Crystal	System	Theory	Remark	Base-10 logarithm of the equilibrium fractional coverage of the intact adsorbate at 250 °C, without reactions
amorphous Al$_{2}$O$_{3}$ slab terminated by 7.2 F per nm²	tricarbonyl(trimethylenemethane)ruthenium adsorbed, A = 1.11 nm², P = 10 Pa	transition-state theory on optB88-vdW//r2SCAN+rVV10	not checked against measurements; one patch of a glass that a learned potential made; the slab has a lower form	-3.0
bare W(110)	(cyclopentadienyl)tris(dimethylamido)hafnium adsorbed on a full inhibitor layer of benzaldehyde (bound by benzaldehyde → C7H5O* + ½ H2; 2.0 per nm²), 1.48 nm² cell, gas at 10 Pa	transition-state theory on r2SCAN+rVV10	not checked against measurements; with estimated vibrations	-6.5